Calculated properties

Within DFT (PBEsol), chalcopyrite CuBSe2 in I-42d is found to have a shear modulus (Hill average) of 52.43 GPa, a Young's modulus (Hill average) of 134.1 GPa, an elastic constant C11 of 152.5 GPa, an elastic constant C12 of 77.38 GPa, an elastic constant C13 of 78.10 GPa and an elastic constant C33 of 139.7 GPa.